DFT results

Q: What does HSE06 on r2SCAN+rVV10 geometries give for a free-standing rutile (P42/mnm) TiO₂(100) slab with 6 cation layers (nothing adsorbed on either face) (remark: not checked against measurements; the k-mesh can miss a band edge)?
A: The ionisation energy (mean of both faces) is 8.65 eV, the electron affinity χ (two-surface average) is 4.90 eV and the computed E_gap (counting any surface states) is 3.75 eV.

Q: What does HSE06-D3(BJ)//r2SCAN+rVV10 give for the reaction O-[C4H12NSi]* + MoCp2H2 → O-MoH(C5H5)2* + [C4H12NSi]H (MoCp2H2 = bis(cyclopentadienyl)dihydridomolybdenum) at a full inhibitor layer of bis(dimethylamino)dimethylsilane (bound by SiMe2(NMe2)2 + H* → SiC4H12N* + C2H7N; 2.1 per nm²), less one molecule per cell, on a-SiO₂ (4.1 OH/nm²) (simulation cell cross-section 1.45 nm²) (remark: not checked against measurements; an unconfirmed saddle; one patch of a glass that a learned potential made; the reference layer relaxed to a lower form; the slab has a lower form)?
A: The TS energy relative to separated reactants is 2.33 eV and the barrier height measured from the adsorbed state is 3.21 eV.

Q: What does RPBE//rev-vdW-DF2 give for SiClOC(CH3)(CHC(CH3)(O)) adsorbed on Ni/Si-terminated NiSi(010) (axes b < a < c) (remark: the same calculation in rev-vdW-DF2 missed its lab check)?
A: The formation energy, gas references CH₄, H₂O, SiH₄, HCl and H₂ is 3.97 eV.

Q: What does HSE06 give for Pt substituting for Ga (Pt_Ga) in cubic GaAs (M_tot = 0 μ_B at q = -1, M_tot = 1 μ_B at q = -2) (remark: the spin is unsure)?
A: The ΔQ (-1/-2) is 5.35 amu^½ Å and the maximum atomic displacement between charge states -1 and -2 is 0.20 Å.

Task: estimate the RPBE//rev-vdW-DF2 result for NBN* dissociation to BN* + N* at the (111) surface of iridium (remark: not checked against measurements).
Answer: ΔE_rxn (species adsorbed separately) -0.39 eV

Task: estimate the PBE0-D3(BJ)//ωB97X-D3(BJ) result for the gas-phase dissociative electron attachment e⁻ + Hf(NH2)2(NMe2) → Hf(NH2)2 + NMe2⁻ (remark: not checked against measurements; the spin-orbit correction may lower a closed shell slightly too much).
Answer: reaction threshold energy from thermochemistry at 0 K 3.46 eV

Q: What does r2SCAN give for a Ga atom (bonded to 4 O; 3.55 Å from the defect) at an O vacancy holding one H (charge -1; as H on metal; the missing O was bonded to 2 In and 1 Ga; nearest metals Ga at 1.7 Å, In at 2.6 Å, Ga at 3.2 Å, Zn at 3.3 Å and In at 3.5 Å) in amorphous InGaZnO₄ with a low mass density of 4.75 g cm⁻³ (remark: such values missed their lab check; a learned potential made the glass; it may ionize in a larger cell; metals trap two of the electrons, and in HSE06 such forms are almost never as stable as charge +1)?
A: The ⁷¹Ga quadrupole coupling C_Q (eQV_zz/h) is -17.2 MHz and the EFG asymmetry parameter η is 0.09.

Q: What does r2SCAN-D4//ωB97X-D3(BJ) give for the gas-phase dissociative ionization e⁻ + Rh(C5Me5)(C2H4) → Rh(C5Me5)⁺ + C2H4 + 2 e⁻ (remark: not checked against measurements)?
A: The reaction threshold energy from thermochemistry at 0 K is 7.71 eV.

Task: estimate the HSE06 result for an interstitial Ru atom (Ruᵢ) in 4H-SiC (#186) (remark: a lower state may be missing; this method missed its lab check on levels).
Answer: FWHM at 300 K of the luminescence from hole capture by a centre of charge +1 0.45 eV

Q: What does RPBE + defect scattering theory give for substitutional Cd (Cd_Ru) in Ru (#194)?
A: The average residual resistivity per at.% over crystal directions, dilute limit is 6.48 μΩ cm per at.%.

Task: estimate the r2SCAN+rVV10 result for the etch step HCl(g) → Cl (on 1 Ga) + H (on 1 F) (HCl splitting its H-Cl bond, starting over Ga and O) on fluorinated β-Ga2O3(010), with 2.9 terminal F and 8.7 bridging F per nm² (1.37 nm² cell) (remark: the surface is metastable, as it has a lower form).
Answer: position of the slab's highest filled level prior to reaction, with the vacuum level set to zero -8.95 eV and LUMO level of the slab before the etch step (E_vac = 0) -5.68 eV

Task: estimate the r2SCAN result for an oxygen vacancy (V_O) in the vicinity of the β-Ga₂O₃(2̄01)/amorphous Al₂O₃ interface (2.6 Å into the amorphous Al2O3 from interface 2, at a site bonded to 3 Al, Fermi level at the VBM of β-Ga2O3, against O2 molecules) (remark: one site in one model; includes a wider rearrangement of the stack; not converged with the cell's size; a lower structure may be missing; not checked against measurements).
Answer: formation energy for a defect charge of +2 0.70 eV

Task: estimate the LDA result for perovskite SrTiO₃ with 2 substitutional N_O and 1 V_O in 8 formula units (lowest-energy configuration found, zero stress, space group P1, pseudocubic axes with a ≤ b ≤ c) (remark: the same calculation in r2SCAN+rVV10 missed its lab check; functionals disagree on whether it's polar; the cell is polar, so this may be a frozen ferroelectric's response; omits the quantum motion that keeps real SrTiO3 non-polar).
Answer: soft-mode frequency along the a axis 130 1/cm, soft phonon frequency for polarization along b 84 1/cm, soft-mode frequency along the c axis 109 1/cm, Δε_soft/ε_ion along a 0.11, soft-mode share of the b-axis lattice permittivity 0.48 and proportion of the ionic dielectric response along c arising from the soft phonon 0.18

Task: estimate the HSE06 result for Cl substituting for O complexed with a vacant Al site (Cl_O–Va_Al) in alpha-Al₂O₃ (charge +1, spin 1/2, about C1 symmetry, nucleus: O with 3 Al at 1.78 to 1.87 Å, 4.3 Å from the atom with the most spin) (remark: the ground state is unsure).
Answer: smallest-magnitude principal value of the ¹⁷O hyperfine tensor -1.80 MHz, ¹⁷O principal hyperfine coupling constant (middle by magnitude) -1.95 MHz, largest-magnitude principal value of the ¹⁷O hyperfine tensor -15.1 MHz and core contribution to the ¹⁷O Fermi contact term 3.48 MHz

Q: What does ωB97X-D3(BJ) give for gaseous GaMe(NMe2)⁺ (singlet, cation of: (dimethylamido)(methyl)gallium)?
A: The charge on the Ga atom from Hirshfeld population analysis (HPA) is 0.82 e, the total Hirshfeld charge of the methyl group is 0.09 e and the net Hirshfeld charge on the dimethylamide ligand is 0.09 e.

Task: estimate the CCSD(T)//ωB97X-D3(BJ) result for gaseous CHClI (name: chloroiodomethyl radical).
Answer: adiabatic ionization energy (AIE) 7.97 eV

Q: What does PBEsol give for the band of the Si-H stretch of SiH bonded to three Si (2 modes per cell) at the reacting site before the step H* + H* → H2(g) (at two bonded surface atoms (Si-H and Si-H)) on H-covered Si(110) (1.3 nm² cell)?
A: The average interatomic distance in the bonds that stretch is 1.508 Å.

Q: What does r2SCAN+rVV10//rev-vdW-DF2 give for the elementary step SiF₃N(CH₃)₂* → N(CH₃)₂* + SiF₃* over the Si termination of hexagonal MoSi₂(101̄1) (remark: not checked against measurements)?
A: The ΔE_rxn (species adsorbed separately) is -0.61 eV.

Task: estimate the HSE06 result for Mg substituting for Si (Mg_Si) in beta-Si₃N₄ (charge -1, spin 1/2, about Cs symmetry, nucleus: Si with 4 N at 1.64 to 1.77 Å, 3.52 Å from the atom with the most spin, mean of 2 alike) (remark: the isotropic part lacks core polarization).
Answer: ²⁹Si isotropic hyperfine coupling constant 3.36 MHz and axial component b of the ²⁹Si hyperfine tensor (A∥ = a + 2b) -0.39 MHz

Q: What does HSE06 on r2SCAN geometries give for an O atom (bonded to 2 In and 1 Ga; 3.22 Å from the defect) at an O vacancy holding one H (charge -1; as H on metal; the missing O was bonded to 1 In, 1 Ga and 2 Zn; nearest metals Zn at 1.9 Å, Zn at 1.9 Å, In at 2.5 Å, Ga at 2.9 Å and In at 3.4 Å) in amorphous In-Ga-Zn oxide (In:Ga:Zn = 1:1:2) (remark: such values missed their lab check; a learned potential made the glass; it may ionize in a larger cell; metals trap two of the electrons, and in HSE06 such forms are almost never as stable as charge +1; includes a lasting rearrangement of the glass)?
A: The ¹⁷O QCC (C_Q) is 5.18 MHz.

Q: What does PBEsol give for wurtzite Al₀.₈₃Sc₀.₁₇N doped with 50% Ga on the cation sites (unstressed, one Ga₂₄Al₁₆Sc₈N₄₈ SQS, +P to −P along the lowest unconstrained path located, 48 f.u. switched) (remark: not checked against measurements)?
A: The ferroelectric switching barrier is 88.6 meV per formula unit.

Q: What does r2SCAN give for Re at the Mo(110)/TaN(0001) coincidence interface with N-terminated WC-type TaN (most compressed Mo site substituted (one solute per 1.05 nm²), 15:14 commensurate cells, misorientation 0.4°, TaN strains 1.4% and -0.7%) (remark: not checked against measurements; an idealized interface, with no sites tried inside the TaN)?
A: The energy change on moving the solute from a substitutional site in bulk Mo to the segregation site is 0.59 eV.

Task: estimate the PBE0-D3(BJ)/SMD//B3LYP-D4 with no outer waters and a literature proton hydration energy result for the aqueous half-reaction [Ru(C4H4O6)(H2O)4]⁺ + e⁻ ⇌ [Ru(C4H4O6)(H2O)3] + H2O (ligand, in any protonation state: L-tartrate) (remark: the same calculation in ωB97M-V/SMD missed its lab check; the method's mean absolute error on like measurements is 0.38 V).
Answer: standard reduction potential E° versus the standard hydrogen electrode 0.01 V

Q: What does DD-PBE0 on HSE06 geometries give for Cl substituting for O complexed with a vacant O site (Cl_O–Va_O) in monoclinic ZrO₂ (charge -2, spin 1/2, on the O site with 4 Zr at a mean 2.21 Å and the O site with 3 Zr at a mean 2.09 Å, about C1 symmetry, nucleus: Zr with 7 O at 2.05 to 2.40 Å, 5.65 Å from the atom with the most spin)?
A: The N↑ − N↓ in the atom's Voronoi cell is -0.015 electrons.